DFT results

triclinic Zn<sub>2</sub>Sn<sub>2</sub>P<sub>2</sub>BiSb (space group P1) by WC (remark: doubtful: it includes the strain energy of another functional's geometry) -> ΔH<sub>mix</sub> relative to ZnSnPSb (Cc) and ZnSnPBi (Cc) 2.128 meV per atom